Computed values

ZnInGaO4 (Cmcm) was studied in r2SCAN, where its volume equals 12 A^3/atom.
Titanium on the sodium site in cesium sodium titanium oxide CsNaTiO3 (Cmcm) was studied in HSE06 (remark: further charges may be stable), where its charge-state transition level (+3/+2) referenced to the VBM equals 2.81 eV, its charge-state transition level (+3/+2) under the CBM equals 2.35 eV, its charge-state transition level (+2/+1) referenced to the VBM equals 3.97 eV, its charge-state transition level (+2/+1) under the CBM equals 1.20 eV, its charge-state transition level (+1/-1) referenced to the VBM equals 4.60 eV and its charge-state transition level (+1/-1) under the CBM equals 0.56 eV.
The (11-1) surface of Ag2HgSnTe3S (Cm) (ending in Ag over Te, from the bulk band edges) was studied in HSE06, where its electron affinity χ equals 5.0 eV.
A scandium atom occupying a silicon lattice site in sinoite (disilicon dinitride oxide) was studied in HSE06 (remark: further charges may be stable), where its zero-phonon transition energy for electron capture by the q = 0 defect equals 5.77 eV, its lattice reorganization energy λ (e⁻ capture, initial q = 0) equals 1.19 eV, its mean phonon energy E_ph for capture of an electron by the 0 charge state equals 86 meV, its Huang–Rhys factor S (lower bound, electron capture, q = 0) equals 13.9, its classical electron capture barrier for charge state 0 equals 4.43 eV and its PL band maximum ħω_max for radiative capture of a CBM electron in charge state 0 equals 4.59 eV.
F on Te's site in Al2Te5 (C2/m) (site 4i at 0.41 0 0.12, in the growth that favours it most) was studied in r2SCAN+rVV10 with HSE06 band edges (remark: further charges may be stable), where its formation energy (E_F = E_g/2) equals 1.41 eV.
Within r2SCAN with HSE06 band edges, the sulfur vacancy in ZnGa4As4S (R3m) is found to have a free-to-bound emission linewidth at 300 K (electron capture in charge state +2) of 0.42 eV.
A random alloy of CuAl0.75Ga0.25S2 (I-42d) was studied in r2SCAN, where its volume equals 18 A^3/atom.
Within r2SCAN, a (100) slab of lutetium ruthenium oxide LuRu3O9 (P21/m) (2 O (out of 3 O) termination above 2 Ru, O, O (out of 3 O) and 2 O) is found to have an occupied surface-state level above the bulk VBM of 0.26 eV and an average surface stress (f_xx + f_yy)/2 (positive in tension) of -0.5 N/m.